Formula  Space group  Case  Method  Remark  Result
AlInScN₃  P3m1  point defect V_Al (q = 0), 24-atom cell  DFT-PBE  doubtful: the moment doesn't fit the electron count, so bands are partly filled on this k-mesh  total spin magnetic moment of the cell 1.536 μB; maximum spin magnetic moment on a single atom 0.168 μB
(100)-oriented ordered Mg₀.₈Zn₀.₂O surface  C2/m  8.6 Å film  DFT (LDA)  -  IP 4.77 eV
(100)-oriented ordered MgSn₀.₅Si₀.₅N₂ surface  I4̄  7.1 Å film  DFT (LDA)  -  theoretical band gap 0.00 eV
MnP-type PdGe  Pnma  (010) surface, 5.3 Å film  PET-OMAD-S (machine-learned potential)  -  surface energy 1.25 J m⁻²
VWMoSi6  Fmm2  (100) surface, 9.1 Å film  r²SCAN+SOC  -  N(E) within ~0.2 eV of E_F 0.619 states/eV per atom
ordered W₀.₇₅Mo₀.₂₅S₁.₅Te₀.₅  Pm  -  r²SCAN+D3(BJ)  -  mean atomic volume 20.0 Å^3/atom
(110)-oriented zinc-blende AlP surface  F4̄3m  9.7 Å film  DFT-PBE  -  IP 5.61 eV
(101̄0)-oriented Sn₄CuAu₃ surface  P3̄m1  7.4 Å film  DFT-PBEsol  -  N(E) within ~0.2 eV of E_F 0.548 states/eV per atom